compound & symmetry & case & method & remark & electron work function [eV] \\
\hline
SrPdAl₃ & - & thin (100)-oriented layer, about 13 Å thick, with Mg for the outermost Al & HISS & - & 3.5 \\
Mn₄Al₃ & - & thin (001)-oriented layer, about 10 Å thick ({100} on the underlying cubic axes) & HISS & - & 3.0 \\
HfSHBr & - & In dopant on a Hf site (In_Hf) in a sheet, 1 in 9 & DFT-LDA & doubtful & 6.6 \\
tetragonal Ba₃LaO₄(100) slab & I4/mmm & 5.4 Å film & HSE06 hybrid DFT & - & 2.6 \\
TiIrAl₂ & - & thin (100)-oriented layer, about 8 Å thick, with Ge for the outermost Al & DFT (PBEsol) & - & 4.3 \\
orthorhombic LuNiAl₂(001) slab & Cmcm & 13.5 Å film & DFT-LDA & - & 4.2 \\
trigonal PdNiAuIn₂(112̄0) slab & P3m1 & 4.4 Å film & HISS & - & 4.4 \\
Ir2Cu3Al3 & P3m1 & (11-20) surface, 4.2 Å film & HSE06 hybrid DFT & - & 4.5 \\